Calculated properties

Within r2SCAN, an In atom (bonded to 5 O; 2.04 Å from the defect) at an O vacancy holding one H (charge -1; as H on metal; the missing O was bonded to 1 In and 3 Zn; nearest metals Zn at 1.6 Å, Zn at 1.8 Å, In at 2.0 Å, Zn at 2.2 Å and Zn at 3.1 Å) in amorphous indium gallium zinc oxide with an atomic ratio of In:Ga:Zn = 5:1:6 (remark: not checked against measurements; a learned potential made the glass; it may ionize in a larger cell; metals trap two of the electrons, and in HSE06 such forms are almost never as stable as charge +1; without the cell's charged background, about 0.2 eV higher per unit of positive charge; with the core hole its sign may differ) is found to have an initial-state contribution to the In 1s binding energy shift from the average over In atoms in the defect-free film of 0.32 eV and a change in the atom's initial-state In 1s binding energy on introducing the defect of 0.11 eV.
Within r2SCAN, an In atom (bonded to 5 O; 3.46 Å from the defect) at interstitial H (charge -1; as H on metal; nearest metals Zn at 1.7 Å, Zn at 1.8 Å, In at 2.1 Å, In at 3.1 Å and In at 3.3 Å) in amorphous indium gallium zinc oxide with an atomic ratio of In:Ga:Zn = 2:1:1 (remark: not checked against measurements; a learned potential made the glass; usually not the lowest form at this charge; without the cell's charged background, about 0.2 eV higher per unit of positive charge; with the core hole its sign may differ) is found to have an initial-state contribution to the In 1s binding energy shift from the average over In atoms in the defect-free film of 0.05 eV and a change in the atom's initial-state In 1s binding energy on introducing the defect of -0.05 eV.
An In atom (bonded to 5 O; to 6 O without the defect; 2.38 Å from the defect) at an O vacancy (charge +2; the missing O was bonded to 2 In and 1 Zn; nearest metals In at 2.2 Å, In at 2.4 Å, Zn at 2.6 Å, Zn at 3.7 Å and Zn at 3.7 Å) in low-density non-crystalline InGaZnO4 (mass density 5.53 g/cm³) was studied in r2SCAN (remark: not checked against measurements; a learned potential made the glass; without the cell's charged background, about 0.2 eV higher per unit of positive charge; with the core hole its sign may differ), where its initial-state contribution to the In 1s binding energy shift from the average over In atoms in the defect-free film equals 0.49 eV and its change in the atom's initial-state In 1s binding energy on introducing the defect equals 0.63 eV.
Within r2SCAN, an In atom (bonded to 6 O; 3.53 Å from the defect) at an O vacancy holding one H (charge +1; as H on metal; the missing O was bonded to 2 Ga and 1 Zn; nearest metals Ga at 1.7 Å, Ga at 1.9 Å, Zn at 2.0 Å, In at 3.2 Å and Zn at 3.4 Å) in amorphous indium gallium zinc oxide with an atomic ratio of In:Ga:Zn = 1:1:2 (remark: not checked against measurements; a learned potential made the glass; without the cell's charged background, about 0.2 eV higher per unit of positive charge; with the core hole its sign may differ) is found to have an initial-state contribution to the In 1s binding energy shift from the average over In atoms in the defect-free film of -0.27 eV and a change in the atom's initial-state In 1s binding energy on introducing the defect of 0.01 eV.